First-principles data

compound & symmetry & theory & result \\
\hline
Rh$_2$GeAs & Pmc2$_1$, orthorhombic & r²SCAN & imaginary part of the interband dielectric function at 3 eV 17; imaginary part of the interband dielectric function at 5 eV 12 \\
Cs$_3$Mo$_2$Br$_9$ & P6$_3$/mmc, hexagonal & r²SCAN+U+rVV10 & number of electrons in occupied 5p states per Cs atom 6.0; centroid of the occupied Cs 5p PDOS (E$_{VBM}$ = 0) -6.83 eV; number of electrons in occupied 4d states per Mo atom 4.7; centroid of the occupied Mo 4d PDOS (E$_{VBM}$ = 0) -2.53 eV; number of electrons in occupied 4p states per Br atom 5.5; centroid of the occupied Br 4p PDOS (E$_{VBM}$ = 0) -1.77 eV \\